DFT results

Formula & Symmetry & Case & Functional & Remark & Result & measured \\
\hline
Nb2GeSTe & P3m1 & - & optB88-vdW & - & formation enthalpy -0.5 eV/atom & - \\
Pb$_3$Si$_{13}$ & R3m & - & r2SCAN & - & unit-cell parameter a 4.022 Å; cell parameter along the c axis 79.66 Å; crystal density 4.405 g/cm3; average nearest-neighbor distance 2.402 Å; shortest Si–X distance (X in the first shell) 2.334 Å; longest Si–neighbour distance in the first coordination sphere 2.663 Å & - \\
K$_4$HgP$_2$ & R-3m & +0.5% equibiaxial strain in (11-20) & CHGNet 0.3.0 (machine-learned potential) & - & energy difference ΔE with respect to the unstrained lattice 0.128 meV per atom; ⟨σ$_∥$⟩ (tension positive) 0.114 GPa & - \\
Ti$_2$Pd$_7$ & C2/m & - & MACE-MPA-0 (machine-learned potential) & without LO-TO splitting & highest phonon wavenumber at q = 0 (without LO–TO splitting) 351 cm⁻¹ & - \\
ZrBi$_2$Sb & Cmc2$_1$ & - & HSE06 & - & bulk modulus 72 GPa & - \\
Fe$_2$S$_3$ & C2/m & - & LDA & doubtful: it includes the strain energy of another functional's geometry & formation enthalpy -0.5 eV/atom & - \\
Mg$_2$GdCu & I4/mmm & - & LDA+U & - & mean density of states in a window of roughly ±0.4 eV centred on E$_F$ 0.470 states/eV per atom; maximum local spin moment 7.034 μB & - \\
cinnabar-type CdTe & - & - & HSE12s & - & computed bandgap 1.1 eV & CdTe (sphalerite, F-43m): band gap 1.5 eV (at Γ) \\
Ti$_2$PtCuAl$_2$ & P-6m2 & - & HSE06 & - & mean atomic volume 15 Å³ per atom & - \\
CoNiGeSi$_3$ & R3m & - & HSE06 & - & mean atomic volume 13 Å³ per atom & - \\
Y$_6$Co$_4$AgAu & I4/mmm & - & PBEsol+SOC & - & net spin moment 0.1 μB/atom & - \\
Ga$_7$P$_2$As$_4$Sb & R3m & - & HSE06 & - & computed bandgap 0.5 eV & - \\